When substitutional gold on the zinc site in zinc blende ZnS (minimum-energy configuration at every charge state) is calculated with hybrid DFT (HSE06) (remark: not checked against measurements), the change in formation energy at a hydrostatic volume change of -1.5% (charge 0) is 38 meV, the change in formation energy at a hydrostatic volume change of +1.5% (charge 0) is -36 meV, the change in formation energy at -2% biaxial strain in the (001) plane in the most favourable orientation (charge 0) is -25 meV, the change in formation energy at +2% biaxial strain in the (001) plane in the most favourable orientation (charge 0) is -157 meV, the change in formation energy at -1% strain under uniaxial stress along [110] in the most favourable orientation (charge 0) is -14 meV and the change in formation energy at +1% strain under uniaxial stress along [110] in the most favourable orientation (charge 0) is -47 meV.